Calculated properties

DFT (PBEsol) predicts that MnFe2PdCo2 (P4mm, tetragonal) (remark: doubtful: it relaxed to a cell whose proportions differ from the given one's by over 8%) has a S-wave velocity of the polycrystalline material of 3.063 km/s and a Debye temperature from elastic constants of 445.8 K.
HSE06 hybrid DFT predicts that ScAgAlSn (Pmmm, orthorhombic) has a S-wave velocity of the polycrystalline material of 2.673 km/s and a Debye temperature from elastic constants of 328.8 K.
HSE06 hybrid DFT predicts that VRuCoPt (Pmmm, orthorhombic) has a S-wave velocity of the polycrystalline material of 3.746 km/s and a Debye temperature from elastic constants of 530.5 K.
MACE-MPA-0 (machine-learned potential) gives Ti3VAl2N2 (P-3m1, trigonal) (P-3m1-ordered, unlike-pair fraction 17%) a S-wave velocity of the polycrystalline material of 5.003 km/s and a Debye temperature from elastic constants of 705.2 K.